Simulation summary

In$_2$Ga$_5$Sb$_7$ in R3m, No. 160; PBEsol; formation energy from the elements: -0.09 eV/atom
Ca2HfTiO6 in P4/mcc; MACE-MPA-0+D3(BJ) (machine-learned potential); formation energy from the elements: -3.46 eV/atom
Nb$_2$Sn$_3$S$_2$Se$_8$ in P3m1, No. 156; HSE06 (remark: doubtful: it includes the strain energy of another functional's geometry); formation energy from the elements: -0.56 eV/atom
LiAuH$_2$ in R$\bar{3}$m, No. 166; r2SCAN; formation energy from the elements: -0.30 eV/atom